Formula, Space group, Method, Result
K3In3SnS8, R-3m, r²SCAN+rVV10, volume 24.9 Å³ per atom
Li2MnO2, P-3m1, r²SCAN+U, shear modulus 64.4 GPa; Young's modulus 163 GPa; Poisson ratio 0.26; density 3.65 g/cm³; hydrostatic bulk modulus 115 GPa; universal anisotropy index 0.64